Calculated properties

crystal  symmetry  case  method  remark  result
amorphous ternary oxide containing gallium and zinc in a mole ratio of 1 to 2  -  O atom (bonded to 2 Ga and 1 Zn; 3.61 Å from the defect) (the higher in coupling of 2 such) at an O vacancy (charge +2; the missing O was bonded to 4 Zn; nearest metals Zn at 2.2 Å, Zn at 2.6 Å, Zn at 2.8 Å, Ga at 3.1 Å and Zn at 3.3 Å)  r²SCAN  such values missed their lab check; a learned potential made the glass; includes a lasting rearrangement of the glass  C_Q (e²qQ/h) of ¹⁷O 5.70 MHz; asymmetry parameter of the nuclear quadrupole interaction 0.76
gaseous GaCl3(PH3)  -  name: trichloro(phosphine)gallium  G0W0@ωB97X-D3(BJ)//ωB97X-D3(BJ)  not checked against measurements  BE of occupied level 8 (levels counted from the highest, degeneracies grouped) 24.2 eV; BE of occupied level 9 (levels counted from the highest, degeneracies grouped) 24.9 eV; BE of occupied level 10 (levels counted from the highest, degeneracies grouped) 27.3 eV; BE of occupied level 11 (levels counted from the highest, degeneracies grouped) 27.4 eV
bare Si(100), with buckled dimers (p(2×2))  -  reaction SiH2(NHtBu)2 → SiH2(NHtBu)* + NHtBu* (dissociative adsorption), 1.18 nm² cell  r²SCAN+rVV10  -  length of the new Si-Si bond in the product 2.33 Å; length of the newly formed N–Si bond in the product 1.73 angstrom
NH₂ on I/Mo(110) at an I precoverage of 6.2 atoms/nm²  -  simulation cell of 1.12 nm² in the surface plane  rev-vdW-DF2  -  Bader net charge Q_ads -0.50 e; adsorption-induced work function shift Δφ -0.10 eV; largest harmonic frequency of the adsorbed species 3371 cm^-1
IrO₂  P4₂/mnm, No. 136  Pt solute, chemical potentials bounded by the elemental phases or spontaneous vacancy formation, competing compounds not considered  optB86b-vdW on r²SCAN geometries  the same calculation in r2SCAN missed its lab check; this route is in doubt  equilibrium activation energy for diffusion by the Ir vacancy mechanism, relative to its most stable site (Ir-rich limit) 7.53 eV; Q (V_Ir mechanism, equilibrium, O-rich, from the most stable site) 4.69 eV
hydroxylated (-111) surface of monoclinic HfO₂ with 2.3 terminal and 2.3 bridging OH groups per nm²  -  O atom (bonded to C; one of 3 alike) of intact adsorbed dicobalt hexacarbonyl tert-butylacetylene, θ = 0.76 nm⁻²  r²SCAN+rVV10  -  internuclear distance of the oxygen-carbon bond 1.14 angstrom; height h above the top non-H atom of the adsorbate-free slab 4.4 angstrom
reaction Ni(iPr-amd)2* → Ni(iPr-amd)* + iPr-amd* on Ni/Si-terminated NiSi(111) precovered with 3.9 Cl per nm²  -  1.54 nm² cell, iPr-amd: N,N'-diisopropylacetamidinate  rev-vdW-DF2  the saddle has no imaginary mode on a rigid slab; the layer rearranges into a higher form than its reference, and a lower one may exist; the search may have missed a lower arrangement of the layer  dTS(Ni-N), breaking bond 2.13 angstrom; total net Bader charge of the adsorbed species in the TS geometry -1.27 e; ZPE difference between transition state and initial state 0.03 eV
solution-phase equilibrium [Zn(C₃H₄N₂)₂(H₂O)₄]²⁺ ⇌ [Zn(C₃H₄N₂)₂(OH)(H₂O)]⁺ + H⁺ + 2 H₂O (solvent: water)  -  ligand, in any protonation state: imidazole  r²SCAN-D4/SMD//B3LYP-D4 with no outer waters and a literature proton hydration energy  the same calculation in ωB97M-V/SMD missed its lab check; the method's mean absolute error on like measurements is 4.0 log units  acidity constant pK_a at 25 °C 5.7
amorphous InGaZnO_x (In/Ga/Zn molar ratio 1/3/6)  -  O atom (bonded to 4 Zn at 1.94 to 2.05 Å), quenched structure 7, no defects  r²SCAN with semicore states  such values missed their lab check; a learned potential made the glass  C_Q (e²qQ/h) of ¹⁷O -1.78 MHz
dangling bond of O3≡Si• type near the SiO₂/Si₀.₇₅Ge₀.₂₅(110) interface (Si₀.₇₅Ge₀.₂₅ strained to Si)  -  4.3 Å into the amorphous SiO2 from interface 2, total charge 0, reaction: Si• + H2S → Si-SH + H  HISS + transition-state theory with a kT/h prefactor  one path at one site in one model; the bonds that change differ from those named; only one step of a longer route, starting from an intermediate; not checked against measurements  zero-point-corrected log10 of the reverse reaction rate in s⁻¹ at 125 °C 4.1; zero-point-corrected log10 of the reverse reaction rate in s⁻¹ at 400 °C 7.9
RuO₂  P4₂/mnm, No. 136  P interstitial, lowest-energy P interstitial, CN = 3 O, off-lattice displacement of host Ru, P referenced to gas-phase P2  r²SCAN  not checked against measurements; run without spin, though r2SCAN would give the crystal moments  energy of solution ΔE_sol (ZPE not included) -1.10 eV; zero-point-corrected energy of solution ΔE_sol -1.01 eV
Si diffusion along the coincidence-site-lattice interface between Mo(110) and Ti-terminated TiN(111)  -  lattices matched 14:13 by surface cells, in-plane rotation 0.8°, TiN lattice strained to fit by 0.2% and -2.7%  RPBE  the same calculation in r2SCAN missed its lab check; an idealized interface  E_seg relative to the most stable bulk Mo site (negative = bound) -0.42 eV
2H-AlN  -  pair made of a missing Al atom and a Sc-on-Al substitution, net spin moment: 3 μB for charge 0, 2 μB for charge -1  DD-r²SCAN  the spin is unsure  (0/-) thermodynamic transition level above the valence band edge 2.30 eV; (0/-) thermodynamic transition level below the conduction band edge 4.34 eV
CaMgSi₂O₆ glass  -  reaction Si-O + NH3 → Si-NH2 + H-O of one molecule with one Si-O bond, at a representative 1.68 Å Si–O bond, with the attacked Si coordinated by 4 O, and the leaving O by 2 Si and 1 Mg at 96° and 126° to that bond  r²SCAN+rVV10  this method missed its lab check on reaction energies; a learned potential made the glass; other bonds change too; the search is unsure in glasses with a metal; includes a lasting rearrangement of the glass  reaction energy relative to the gas-phase molecule and the pristine glass (negative = exothermic) 1.13 eV
*RuOF₄ → *RuOF₃ + *F on Ru(0001) predosed with silicon to 11.8 atoms nm⁻²  -  simulation cell of 1.02 nm² in the surface plane  rev-vdW-DF2  the layer has a lower arrangement that the search missed; the surface itself rearranges; further bonds break past the saddle  dTS(Ru-F), breaking bond 2.36 angstrom; magnitude of the TS imaginary frequency with the slab atoms held fixed 251 cm^-1; total net Bader charge of the adsorbed species in the TS geometry -3.56 e; ZPE difference between transition state and initial state -0.03 eV
α-cristobalite SiO2(101) with 4.9 single silanols per nm²  -  band of the skeletal bend at C bonded to O and Ru (mixed with the skeletal bend at Ru bonded to seven C and O; skeletal bend at CH bonded to two C and Ru; the highest in wavenumber of 3 such; 2 modes per cell) at the reacting site after the step O-H* + RuCpEt(CO)2 → O-Ru(C5H5)(CO)2* + C2H6, 1.6 nm² cell  GGA-PBEsol  such values missed their lab check in r2SCAN+rVV10; the product may have lower forms  intensity-weighted centroid of the harmonic frequencies 570 cm^-1
amorphous ternary oxide containing gallium and zinc in a mole ratio of 5 to 1  -  O atom (bonded to 2 Ga and 1 Zn; 2.51 Å from the defect) at an O vacancy holding one H (charge +1; as H on metal; the missing O was bonded to 2 Ga and 1 Zn; nearest metals Ga at 1.6 Å, Zn at 2.3 Å, Ga at 2.8 Å, Ga at 2.8 Å and Ga at 3.2 Å)  r²SCAN  such values missed their lab check; a learned potential made the glass  C_Q (e²qQ/h) of ¹⁷O 5.57 MHz; asymmetry parameter of the nuclear quadrupole interaction 0.54
parallel WSi₂N₄ bilayer with the top layer sliding from AbBcBbA BcCaCcB to AbBcBbA CaAbAaC stacking  -  strain: +4% biaxial, stacking order: bottom → top, anions: uppercase  rev-vdW-DF2  not checked against measurements  shear domain-wall energy per unit length in the FK model 1.704 eV/nm; tensile DW energy (FK model) 2.708 eV/nm; domain wall width w_tensile (FK model) 9.99 nm
a-InGaZnO₄ obtained at a quenching rate of 3 K ps⁻¹  -  In atom (bonded to 6 O; 3.86 Å from the defect) at an O vacancy (charge 0; the missing O was bonded to 1 In, 1 Ga and 1 Zn; nearest metals Zn at 1.5 Å, In at 1.6 Å, Ga at 2.6 Å, Ga at 3.3 Å and In at 3.7 Å)  LAK on r²SCAN geometries  such values missed their lab check, which had only other elements; a learned potential made the glass  QCC C_Q for In-115 102 MHz
RuSi  Pm-3m, No. 221  Au interstitial  RPBE on r²SCAN geometries  not checked against measurements; it pushes an atom of Si off its site  dissolution energy of Au, referenced to bulk Au 7.85 eV
Cu  Fm-3m, No. 225  cleavage along a (100) plane doped with Al at Cu sites, aluminum sheet concentration 3.92/nm², equivalent to 1 in every 4 primitive planar cells, neutral supercell, to be split at an interlayer distance of 1.79 Å, Al in the still intact crystal  r²SCAN  estimated from the stress that remains  elongation along the sheet normal 0.08 angstrom
amorphous ternary oxide containing gallium and zinc in a mole ratio of 2 to 1  -  Zn atom (bonded to 4 O; 3.54 Å from the defect) at interstitial H (charge +1; as a hydroxyl; nearest metals Ga at 2.5 Å, Zn at 2.6 Å, Ga at 3.2 Å, Zn at 3.3 Å and Ga at 3.3 Å)  LAK on r²SCAN geometries  such values missed their lab check; a learned potential made the glass; includes a lasting rearrangement of the glass  electric quadrupole interaction constant C_Q(⁶⁷Zn) 47.0 MHz
wurtzite GaN  P6₃mc, No. 186  pair made of a Sn-on-Ga substitution and a Be-on-Ga substitution, charge-state-specific ground-state geometry  r²SCAN  not checked against measurements  V_rel (q = 0) -0.8 Å³; dE_f/dε for biaxial strain in the (001) plane, tension positive, q = 0 10 meV/%; strain sensitivity of the defect formation energy under [100] uniaxial tensile stress, signed minimum over orientations (q = 0) 2 meV/%; maximum ∂E_form/∂ε over orientations, uniaxial tension along [100] with lateral relaxation, charge state 0 7 meV/%
amorphous InGaZnO_x (In/Ga/Zn molar ratio 4/2/3)  -  O atom (neighbours Ga at 1.88 Å (which has 4 O), Ga at 1.91 Å (4 O), In at 2.19 Å (4 O); 2.44 Å from the defect) at an O vacancy holding one H (charge 0; as H on metal; the missing O was bonded to 3 In; nearest metals In at 2.1 Å, In at 2.2 Å, In at 2.3 Å, Ga at 3.0 Å and Zn at 3.4 Å)  LAK on r²SCAN geometries  not checked against measurements; a learned potential made the glass; it may ionize in a larger cell; this form is never the stable one in HSE06  ¹⁷O isotropic hyperfine coupling constant -106 MHz; ¹⁷O hyperfine tensor eigenvalue closest to zero -96.0 MHz; ¹⁷O hyperfine coupling Ayy (intermediate-magnitude principal value) -97.0 MHz; largest-magnitude principal value of the ¹⁷O hyperfine tensor -124 MHz
zinc-blende GaAs  -  W interstitial, net spin moment: 3 μB for charge +3, 2 μB for charge +2  HSE06 + one-dimensional multiphonon theory  depends on where the coupling is taken; such values missed their lab check badly, and real capture can be far faster  direct MPE hole capture cross section at 300 K (initial charge +2) 1.6e-18 cm²; direct MPE hole capture cross section at 150 K (initial charge +2) 2.3e-19 cm²; direct MPE hole capture cross section at 450 K (initial charge +2) 3.1e-18 cm²; nonradiative hole capture coefficient at 300 K, direct multiphonon emission, for a centre initially in charge state +2 2.4e-11 cm³/s; Ea(σp) near 300 K, q = +2 before capture 0.05 eV
rocksalt (RS) AlN supercell with 18.8 substitutional Mg atoms per 100 cation sites and 6.25 compensating vacancies per 100 N sites  -  zero external stress, random alloy modelled by one Al₃₉Mg₉N₄₅ SQS  HSE06 on r²SCAN+rVV10 geometries  not checked against measurements  VBM relative to wurtzite, aligned at the anions 0.65 eV; shift of the conduction band minimum from its wurtzite-phase value, referenced to the anions 1.44 eV
a single Zr adatom at a B step (with a triangular microfacet) of Pt(111)  -  -  GGA-PBEsol  the same calculation in r2SCAN+rVV10 missed its lab check on metal adatoms; one such structure, met by chance  adsorption energy relative to the gas-phase atom after incorporation into or restructuring of the surface -9.833 eV
HfZrO₄  Pc, No. 7  pair made of an Y-on-Hf substitution and a N-on-O substitution, polar orthorhombic phase, Hf and Zr in alternate (001) planes, charge +2, at a 3-fold site of O, C1 symmetry, local vibrational mode: the only one  HSE06 at r²SCAN's lattice  its lab check passed, but had no case like this  ν_harm 999 cm^-1
aqueous oxidation of the Ge-Ge bond of GeH3-GeH3 (a cluster model of germanium) by H2O2  -  one-step oxidation, [etchant] = 1 M, 3 extra explicit H2O  PBE0-D3(BJ)/SMD//B3LYP-D4  this method missed its lab check; the change with temperature is unreliable; another saddle is lower in this method; ωB97M-V's barriers for Ge and SiGe are far above those from measured etch rates  lg(k/s⁻¹) per bond from Eyring theory at 80 °C and c(etchant) = 1 mol/L -12.5
short-circuited RuO₂(100)/Hf₀.₅Zr₀.₅O₂(001)/RuO₂(100) capacitor with a polar Pca2_1 film and O-terminated electrodes  -  8 cation planes thick, ordered alloy, rutile RuO2 strained to fit the film, abrupt single-domain model, polarization counted from cubic fluorite, with 1 O removed for each outermost cation at its top interface  r²SCAN+rVV10  not checked against measurements; an electrode reconstructed; sensitive to spin; such voltages were far off in lab checks, mostly with the wrong sign  built-in potential Vbi (n-type Schottky barrier at the top electrode minus that at the bottom, at D = 0) -0.48 V
an As dangling bond (backed by one As, one Ga and one In) with added SH near the interface of Al2O3 on As-terminated In0.5Ga0.5As(001)  -  0.9 Å into the In0.5Ga0.5As from interface 1, the upper As-terminated (001) face of In0.5Ga0.5As against Al2O3  HISS  one site in one model; a metastable level in HSE06; a lower structure may be missing; the passivant doesn't stay bonded at the defect; the defect moves or rebonds away from this site; the same calculation in HSE06 missed its lab check  trap energy ET − EV for the -1/-2 transition, with respect to the In₀.₅Ga₀.₅As valence band 0.74 eV
elementary step CH₃CC* → CH₂CC* + H* on the Al/Cu-terminated η2-CuAl(001) surface, with cell axes ordered b < c < a  -  -  RPBE//rev-vdW-DF2  -  reaction barrier measured from the adsorbed reactant 1.76 eV